{"formula": "CdIn2GeAs4", "sg": "I-42m, no. 121", "case": "T/K = 600", "xc": "r2SCAN+rVV10", "median free path (heat carriers) [nm]": 120, "median speed (heat carriers) [km/s]": 2.1, "median lifetime (heat carriers) [ps]": 55}
{"formula": "KLaO2", "sg": "R-3m, no. 166", "case": "T/K = 300", "xc": "r2SCAN", "median free path (heat carriers) [nm]": 16, "median speed (heat carriers) [km/s]": 2.8, "median lifetime (heat carriers) [ps]": 5.6}
{"formula": "AgZn2WO6", "sg": "P1, no. 1", "case": "T/K = 300", "xc": "r2SCAN", "median free path (heat carriers) [nm]": 18, "median speed (heat carriers) [km/s]": 2.2, "median lifetime (heat carriers) [ps]": 7.5}
{"formula": "Ca3HfZr2N6", "sg": "C2/m, no. 12", "case": "T/K = 600", "xc": "r2SCAN", "median free path (heat carriers) [nm]": 5.3, "median speed (heat carriers) [km/s]": 3.7, "median lifetime (heat carriers) [ps]": 1.8}
{"formula": "ZnBe2S3", "sg": "Fdd2, no. 43", "case": "T/K = 300", "xc": "r2SCAN", "median free path (heat carriers) [nm]": 350, "median speed (heat carriers) [km/s]": 3.7, "median lifetime (heat carriers) [ps]": 66}
{"formula": "Ca2NbO3N", "sg": "Cmc2_1, no. 36", "case": "T/K = 300", "xc": "r2SCAN", "median free path (heat carriers) [nm]": 45, "median speed (heat carriers) [km/s]": 3.5, "median lifetime (heat carriers) [ps]": 12}
{"formula": "Sr3FeN3", "sg": "Cmcm, no. 63", "case": "T/K = 600", "xc": "r2SCAN", "median free path (heat carriers) [nm]": 15, "median speed (heat carriers) [km/s]": 2.4, "median lifetime (heat carriers) [ps]": 5.1}
{"formula": "Ti3O3N2", "sg": "Cmc2_1, no. 36", "case": "T/K = 300", "xc": "r2SCAN", "median free path (heat carriers) [nm]": 51, "median speed (heat carriers) [km/s]": 4.1, "median lifetime (heat carriers) [ps]": 9.4}
{"formula": "B2 barium selenide", "case": "T/K = 300", "xc": "r2SCAN+rVV10", "median free path (heat carriers) [nm]": 6.4, "median speed (heat carriers) [km/s]": 2.5, "median lifetime (heat carriers) [ps]": 2.5}
{"formula": "inverse spinel magnesium indium oxide", "sg": "Imma, no. 74", "case": "T/K = 300", "xc": "r2SCAN", "median free path (heat carriers) [nm]": 160, "median speed (heat carriers) [km/s]": 3.3, "median lifetime (heat carriers) [ps]": 43}
{"formula": "Ba2Cu2Cd2S5", "sg": "C2/m", "case": "at 300 K", "xc": "r2SCAN", "median free path (heat carriers) [nm]": 14, "median speed (heat carriers) [km/s]": 1.8, "median lifetime (heat carriers) [ps]": 7.7}
{"formula": "MgZr2O5", "sg": "Cmcm, no. 63", "case": "T/K = 300", "xc": "r2SCAN", "median free path (heat carriers) [nm]": 73, "median speed (heat carriers) [km/s]": 3.6, "median lifetime (heat carriers) [ps]": 19}
{"formula": "yttrium niobate (YNbO4)", "sg": "P2/c, no. 13", "case": "T/K = 600", "xc": "r2SCAN", "median free path (heat carriers) [nm]": 8.0, "median speed (heat carriers) [km/s]": 3.3, "median lifetime (heat carriers) [ps]": 2.2}
{"formula": "HgAs2O6", "sg": "P-31m, no. 162", "case": "T/K = 300", "xc": "r2SCAN", "median free path (heat carriers) [nm]": 12, "median speed (heat carriers) [km/s]": 2.8, "median lifetime (heat carriers) [ps]": 3.9}
{"formula": "perovskite thulium orthochromite", "case": "T/K = 300", "xc": "r2SCAN+U", "median free path (heat carriers) [nm]": 88, "median speed (heat carriers) [km/s]": 3.1, "median lifetime (heat carriers) [ps]": 25}
{"formula": "CrTiAsO6", "sg": "P-31c", "case": "at 600 K", "xc": "r2SCAN+U", "median free path (heat carriers) [nm]": 26, "median speed (heat carriers) [km/s]": 4.4, "median lifetime (heat carriers) [ps]": 4.6}
{"formula": "TiCr5Ga2", "sg": "P-4m2", "case": "at 600 K", "xc": "r2SCAN", "median free path (heat carriers) [nm]": 10, "median speed (heat carriers) [km/s]": 2.7, "median lifetime (heat carriers) [ps]": 4.0}
{"formula": "Ba2MgSeO6", "sg": "Fm-3m", "case": "at 300 K", "xc": "r2SCAN", "median free path (heat carriers) [nm]": 69, "median speed (heat carriers) [km/s]": 3.6, "median lifetime (heat carriers) [ps]": 14}
{"formula": "FeMo3S4", "sg": "P-1", "case": "at 600 K", "xc": "r2SCAN", "median free path (heat carriers) [nm]": 6.0, "median speed (heat carriers) [km/s]": 2.9, "median lifetime (heat carriers) [ps]": 2.1}
{"formula": "Nd2O2(O2)", "sg": "C2/m, no. 12", "case": "T/K = 600", "xc": "r2SCAN", "median free path (heat carriers) [nm]": 17, "median speed (heat carriers) [km/s]": 2.8, "median lifetime (heat carriers) [ps]": 5.4}
{"formula": "lithium peroxide (Li2O2)", "sg": "P-62m, no. 189", "case": "T/K = 300", "xc": "r2SCAN", "median free path (heat carriers) [nm]": 7.9, "median speed (heat carriers) [km/s]": 6.6, "median lifetime (heat carriers) [ps]": 1.4}
{"formula": "Sr3Bi2", "sg": "R-3", "case": "at 600 K", "xc": "r2SCAN+rVV10", "median free path (heat carriers) [nm]": 13, "median speed (heat carriers) [km/s]": 1.6, "median lifetime (heat carriers) [ps]": 6.9}
{"formula": "Ag3GeP7", "sg": "P21/m", "case": "at 600 K", "xc": "r2SCAN", "median free path (heat carriers) [nm]": 24, "median speed (heat carriers) [km/s]": 2.5, "median lifetime (heat carriers) [ps]": 9.7}
{"formula": "Zn2Mn3O8", "sg": "C2/m, no. 12", "case": "T/K = 300", "xc": "r2SCAN+U", "median free path (heat carriers) [nm]": 76, "median speed (heat carriers) [km/s]": 4.1, "median lifetime (heat carriers) [ps]": 16}